First-principles data

Q: What does rev-vdW-DF2 give for the sublimation 1/2 Zn2(C17H32N3)2(Et)2(s) → ZnC19H37N3(g) (C17H32N3 has SMILES CCN(CC)C(=NC1CCCCC1)[N-]C1CCCCC1) (molecular crystal, space group P-1) (remark: this method missed its lab check on differences between like compounds; this functional's sublimation energies depend on the pseudopotentials)?
A: The static sublimation energy (no vibrations) is 165.7 kJ/mol and the sublimation enthalpy at 298 K is 162.5 kJ/mol.

Task: estimate the r2SCAN+rVV10 result for the reaction AlCl3(g) + NH2* → NH(AlCl2)* + HCl(g) (exchange with a surface group; the two bonds swap partners) at a surface Al atom on otherwise clean AlN(10-10) (a neighbouring N bears H, 1.23 nm² cell).
Answer: length of the new Al-N bond in the product 1.90 Å